DFT results

We ran PBEsol on a Ta_Zr center in CuHf4Zr in P4/mmm, tetragonal (substituted fraction x = 1/4) and found that its near-Fermi-level density of states (DOS, window half-width ≈ 0.4 eV) is 1.031 states/eV per atom.